Computed values

Crystal  Space group  System  Theory  Remark  Result
Ti2Mn2Rh2AlGe  P-4m2  -  PET-OMat-S (machine-learned potential)  without LO-TO splitting  highest zone-center phonon 361 cm⁻¹
Ag5Mg  C2/m, No. 12  -  TM  -  computed band gap 0.0 eV
Fe6GaGe  P4/mmm, No. 123  -  WC  -  volume 12 Å³ per atom
HfN2Zn  P3m1, No. 156  -  RPA@r²SCAN  -  formation energy -1.1 eV per atom
CuGe6Pt3  R-3m, No. 166  under uniaxial strain of +1% in the [0001] direction  TPSS  -  density of states within about 0.2 eV of the Fermi level 0.343 states/eV per atom
Rh2CuNiAl2  Cmmm  -  MVS  -  density of states within about 0.4 eV of the Fermi level 0.561 states/eV per atom
Pd15Pt  P-6m2, No. 187  -  PBEsol  -  volume 15 Å³ per atom
HfMoSi4Ti4  P4/m, No. 83  -  LDA  -  density of states within about 0.2 eV of the Fermi level 0.480 states/eV per atom
Mo2NbW  Fm-3m, No. 225  -  MACE-MPA-0 (machine-learned potential)  -  shear modulus (Hill average) 122.5 GPa; Young's modulus (Hill average) 325.6 GPa; elastic constant C11 570.5 GPa; elastic constant C12 190.7 GPa; elastic constant C44 90.65 GPa; Poisson's ratio (Hill average) 0.329
B2FeMo2  P4/mbm, No. 127  (110) in-plane biaxial strain of +2.4%  r²SCAN+SOC  -  magnetic moment 0.5 μB per atom
CoFeSiTi  P4_222, No. 93  -  r2SCAN  -  density of states within about 0.4 eV of the Fermi level 0.393 states/eV per atom; spin polarisation near the Fermi level 71.16 %; largest spin moment on one atom 0.791 μB
AlB2-type B2V  -  (0001) in-plane biaxial strain of -2.4%  r2SCAN  without LO-TO splitting  highest zone-center phonon 1034 cm⁻¹